## InB3Al2N6 (P3m1, trigonal)
SevenNet-0 (machine-learned potential) results
formation energy: -0.61 eV per atom

## CuBiO3 (copper bismuth oxide) (R-3c, rhombohedral)
PBE+D3(BJ) results
remark: doubtful: it includes the strain energy of another functional's geometry
formation energy: -0.73 eV per atom

## LiTi2N3 (lithium titanium nitride) (Cmcm, orthorhombic)
SCAN results
remark: doubtful: it includes the strain energy of another functional's geometry
formation energy: -1.57 eV per atom

## Ga2CS (R3m, rhombohedral)
PBEsol results
remark: doubtful
formation energy: -0.07 eV per atom

## Ga3NP2 (P3m1)
LDA results
formation energy: -0.32 eV per atom

## TaNb2N3 (tantalum niobium nitride) (Immm, orthorhombic)
PBE results
remark: doubtful: it includes the strain energy of another functional's geometry
formation energy: -0.93 eV per atom

## strontium metaniobate (P4/mmm, tetragonal)
PBEsol results
formation energy: -2.96 eV per atom

## Au3In2Sb (gold indium antimonide) (C2/m, monoclinic)
PET-OMAD-S (machine-learned potential) results
formation energy: -0.03 eV per atom

## GeBi2Te4 (I-4m2)
SevenNet-l3i5 (machine-learned potential) results
formation energy: -0.09 eV per atom
experiment: GeBi2Te4 (R-3m): formation enthalpy = -114 kJ/mol

## anatase hafnium dioxide
PBE results
remark: doubtful: it includes the strain energy of another functional's geometry
formation energy: -3.53 eV per atom
experiment: HfO2 (monoclinic, P21/c): formation enthalpy = -3.845 eV/atom (298 K)

## LiLaP2O7 (I-4m2, tetragonal)
MACE-MPA-0 (machine-learned potential) results
formation energy: -2.32 eV per atom

## Al3P2As (Imm2)
PBEsol results
formation energy: -0.52 eV per atom

## KLaNb2O6 (potassium lanthanum niobium oxide) (P4/mmm, tetragonal)
r²SCAN results
formation energy: -2.99 eV per atom

## ScGaO3 (scandium gallium oxide) (R32, rhombohedral)
PBEsol results
formation energy: -2.75 eV per atom

## HfSiC2 (R3m)
PBEsol results
formation energy: -0.02 eV per atom

## GaB7N8 (Imm2)
PET-OMAD-S (machine-learned potential) results
remark: doubtful: it includes the strain energy of another functional's geometry
formation energy: -0.93 eV per atom